Simulation summary

AlN in P63mc, ordered alloy with Ga on 1 of 2 Al sites, wurtzite structure, neutral AlGaN2 cell of symmetry P3m1, Ga fills whole (0001) planes, in tension along [0001], other stresses relaxed
functional: r2SCAN
lateral strain in the [2-1-10] direction at 15% elongation: -1.2 %
lateral strain in the [2-1-10] direction at 16.2% elongation: -1.1 %
lateral strain in the [2-1-10] direction at 17.5% elongation: -1.0 %

PF2 adsorbed at the (011) face of PtSi with Si termination (axis convention b < a < c)
functional: rev-vdW-DF2
q_ads (Bader): -0.53 e
change in work function due to adsorption of one adsorbate per 1.58 nm²: 0.05 eV
highest adsorbate normal-mode frequency (harmonic approximation): 763 cm^-1

Ga-doped stepped Ru(10-15) (one substitutional dopant in the top plane)
functional: RPBE on rescaled rev-vdW-DF2 geometries
remark: the same calculation in rev-vdW-DF2 missed its lab check on pure metals
ΔE_sub (Ga from GaH3(g) − 3/2 H2(g), Ru to Ru(s)): -2.93 eV
energy change on moving the impurity to this site from an equivalent site 3.9 Å below the surface: -1.67 eV

cleavage of adsorbed CH3CHC into adsorbed CH2CHC and one H adatom on the Si-terminated (021) face of TiSi2 in the C49 structure (lattice constants ordered a < c < b)
functional: RPBE//rev-vdW-DF2
remark: not checked against measurements
ΔEr (each adsorbed species calculated separately): 0.11 eV

gas-phase formation of Ga(SiH3)F2 and SiH3F from GaF3 and Si2H6 by silylation
functional: ωB97X-D3(BJ)
length of the new gallium–silicon bond in the first reaction product: 2.37 Å
Ga–Si Mayer bond order in the first product (new bond): 0.96
Hirshfeld partial charge on the Ga atom of the first product: 0.57 e
new Si–F bond length in the second product: 1.61 Å
Si-F Mayer BO (bond formed, product 2): 1.06
Hirshfeld charge on Si in the second product: 0.43 e

Al(CH3)3(ads) → Al(CH3)2(ads) + CH3(ads) on RuAl(100) (Al termination, Ru precoverage 22.3 nm⁻²), 1.07 nm² cell
functional: harmonic transition-state theory on rev-vdW-DF2
remark: this method missed its lab check on clean surfaces' barriers; the program warned about an electronic state; an adsorbed state may be short-lived; it may split as it lands; the layer is metastable; no saddle was found on the path; may be too fast, as any rise to the separated fragments isn't counted
log10(kf/s⁻¹) at 200 °C: 12.7
log10(kf/s⁻¹) at 300 °C: 13.0
log10(kf/s⁻¹) at 400 °C: 13.1

CaAu2Si2 in No. 139, r2SCAN structure
functional: HSE06 + Boltzmann transport with a constant mean free path
remark: not checked against measurements
transverse orbital magnetoresistance Δρ/ρ at Bλ = 100 T nm (averaged over three axes): 0.54 %
transverse orbital magnetoresistance Δρ/ρ at Bλ = 1000 T nm (averaged over three axes): 19 %
relative resistivity change from orbital motion in a longitudinal magnetic field, averaged over three axes at Bℓ = 100 T nm: 0.25 %
relative resistivity change from orbital motion in a longitudinal magnetic field, averaged over three axes at Bℓ = 1000 T nm: 11 %

substitutional Hf_Zr defect at the (010) 180° domain wall of Pca2_1 ZrO2, with the tetragonal pattern kept and the polar layers in register, charge 0, defect at (0, 0, 0) of the non-polar parent's cell, one defect per 54 Å² of wall, wall moving with oxygen staying in its cation tetrahedron
functional: PBEsol on r2SCAN+rVV10 geometries
remark: not checked against measurements
activation energy for the domain wall to step through the defect (easier direction): 0.088 eV
harder-direction activation barrier for a domain-wall step across the defect: 0.125 eV
overall activation energy for the domain wall to cross the defect, easier direction: 0.140 eV
overall energy barrier for the domain wall to pass the defect, harder direction: 0.141 eV
domain-wall motion barrier without the defect, for the same wall area: 0.098 eV

Br in place of one Ni atom 5.0 Å below the Ni/Si-terminated NiSi(010) surface, axes b < a < c
functional: RPBE on rescaled rev-vdW-DF2 geometries
remark: the same calculation in rev-vdW-DF2 missed its lab check on pure metals; metastable, as a structure with a displaced host atom lies lower
energy to replace nickel with bromine, using ferromagnetic solid nickel and gas-phase HBr minus ½ H2 as reservoirs: 5.95 eV

HfO2 in the tetragonal P42/nmc phase with 75% zirconium substitution on the cation sublattice, stress-free, one quasi-random Zr24Hf8O64 cell
functional: r2SCAN+rVV10
average Bader charge per Zr atom: 2.70 e
average Bader charge per Hf atom: 2.74 e
average Bader charge per O atom: -1.35 e

(0001) face of wurtzite-structure ZnO after hydroxylation, carrying 5.6 OH bridges per nm², O atom (in C2H5O3Zn; bonded to O and C) of the adsorbed product of the step O-ZnEt* + O3 → O-Zn(CH2CH2-OOOH)* (earlier: ZnEt2 binds at O-H and loses Et as C2H6), coverage 0.92 per nm²
functional: r2SCAN ΔSCF on r2SCAN+rVV10 geometries
remark: not checked against measurements; the slab has an unscreened polarization field; the product may have lower forms; less sure, as electrons probably drifted into a level that the hole pulls down
O 1s core-level shift with respect to O bound to another O in gaseous O3: -4.74 eV
O 1s final-state shift with respect to O bound to O in gas-phase O3: -2.48 eV

pristine W(110), surface W atom (bonded to 10 W, and to C of the adsorbate; level with the adsorbate-free surface's top heavy atom; one of 2 alike) beside intact adsorbed benzene, coverage 0.88 per nm²
functional: r2SCAN ΔSCF on r2SCAN+rVV10 geometries
remark: its lab check passed, but had no case like this
W 4f7/2 core-level binding energy (CLBE, Fermi-level reference, aligned to one measured peak): 31.16 eV
EB(W 4f7/2) − EB(substrate W 4f7/2): -0.23 eV
initial-state contribution to the W 4f7/2 core-level shift relative to the substrate peak: -0.13 eV
final-state term of ΔEB(W 4f7/2) relative to the substrate peak: -0.10 eV

hydroxylated α-Al2O3(0001), with 15.3 bridging OH per nm², band of the antisymmetric Hf-Cl stretch of Cl bonded to Hf (one mode per cell) at the reacting site before the step O-H* + O-HfCl3* → (O)2HfCl2* + HCl (earlier: HfCl4 binds at O-H and loses Cl as HCl), 1.4 nm² cell
functional: r2SCAN+rVV10
avg. bond length (stretching bonds): 2.408 Å
Cartesian IFC between the bonded atoms in the bond direction: 9.0 eV/Å²

amorphous In-Ga oxide (In:Ga = 3:1), O atom (bonded to 3 In at 2.06 to 2.13 Å), defect-free, quenched sample 2
functional: r2SCAN
remark: such values missed their lab check; a learned potential made the glass
C_Q (e²qQ/h) of ¹⁷O: 3.22 MHz
quadrupolar asymmetry: 0.37

isolated neutral Ne–Pt atom pair, lowest electronic state found, relative to the separate atoms
functional: scalar-relativistic r2SCAN
remark: not checked against measurements; lacks spin-orbit coupling, which matters here
interaction potential at an internuclear distance of 2.6 Å: 0.066 eV
interaction potential at an internuclear distance of 2.8 Å: 0.023 eV

amorphous In-Ga-Zn-O (In:Ga:Zn = 5:1:3), O atom (bonded to 4 Zn; 3.67 Å from the defect) at interstitial H (charge -1; as a hydroxyl; nearest metals Zn at 2.4 Å, Zn at 2.5 Å, In at 2.5 Å, In at 2.9 Å and In at 3.3 Å)
functional: r2SCAN
remark: such values missed their lab check; a learned potential made the glass; it may ionize in a larger cell; metals trap two of the electrons, and in HSE06 such forms are almost never as stable as charge +1; includes a lasting rearrangement of the glass
C_Q (e²qQ/h) of ¹⁷O: 1.79 MHz
quadrupolar asymmetry: 0.79

Yb-doped m-Hf0.5Zr0.5O2 (P21/c), 12.5 cat% Yb, with 3.12% compensating O vacancies, stress-free, one quasi-random Hf14Zr14Yb4O62 cell
functional: HSE06
one third of the trace of the static dielectric tensor at fixed strain: 17.3
smallest principal value of εr^S (static): 14.9
ε2^S (static, ε1^S ≤ ε2^S ≤ ε3^S, principal values): 17.7
largest principal static dielectric constant at fixed strain: 19.2

polar orthorhombic (Pca21) Hf0.5Zr0.5O2 with Y on 6.25% of the cation sites, Gd on 6.25% of the cation sites and compensating vacancies on 3.12% of the O sites, stress-free, one quasi-random Hf14Zr14Y2Gd2O62 cell
functional: LDA
remark: not checked against measurements; 4f levels left out
computed energy gap (counting any defect levels): 3.69 eV

(31-43) twin grain boundary in hcp titanium
functional: r2SCAN
remark: may depend on the cell's size
shortest Ti–Ti interatomic distance: 2.62 Å

gaseous CHFBr, name: bromofluoromethyl radical
functional: B2GP-PLYP-D3(BJ)//ωB97X-D3(BJ)
first adiabatic ionization energy: 8.29 eV

magnesium oxide (MgO), H in an interstitial position adjacent to a vacancy on the Mg sublattice, charge -1, C4v symmetry, local vibrational mode: the 2nd highest of 2, a bend or wag of H across its bond to O, 2-fold degenerate
functional: r2SCAN
KE(defect H)/KE(mode): 0.85
squared amplitude of the normalised mass-weighted eigenvector on one O atom at a distance of 0.98 Å from the defect H: 0.03

gaseous RhMe(CO)4⁻, doublet, anion of: tetracarbonyl(methyl)rhodium
functional: ωB97X-D3(BJ)
remark: the ion is at best metastable
minimum Rh–C distance between central atom and ligand: 1.917 Å
center-to-ligand d_max(Rh–C): 2.187 Å
minimum bond angle θ(C–Rh–C): 85 degrees
θ_max(C–Rh–C): 178 degrees

MoF5 adsorbed on the Si-terminated Mo5Si3(110) surface
functional: rev-vdW-DF2
remark: some starts fell apart, so it may be short-lived
shortest molybdenum-molybdenum bond from adsorbate to surface: 2.39 Å
minimum bond length from adsorbed-species molybdenum to surface silicon: 2.99 Å
minimum bond length from adsorbed-species fluorine to surface molybdenum: 2.15 Å
minimum bond length from adsorbed-species fluorine to surface silicon: 1.72 Å
longest intra-adsorbate Mo-F bond length: 2.29 Å

amorphous In-Ga-Zn oxide (In:Ga:Zn = 2:2:1), O atom (bonded to 1 In and 2 Ga at 1.85 to 2.42 Å), defect-free, quenched sample 8
functional: r2SCAN with semicore states
remark: such values missed their lab check; a learned potential made the glass
C_Q (e²qQ/h) of ¹⁷O: 3.41 MHz